Computed values

crystal  system  theory  remark  energy of the adsorbed products relative to the separated reactants [eV]
a-HfO₂ (6.7 OH/nm²)  reaction Hf(NO3)4 → Hf(NO3)3* + NO3* at a full inhibitor layer of acetic acid (bound by AcOH + OH* → C2H3O2* + H2O; 6.7 per nm²), 1.19 nm² cell  r²SCAN+rVV10  not checked against measurements; a surface atom is drawn up, over an unknown barrier; one patch of a glass that a learned potential made  0.46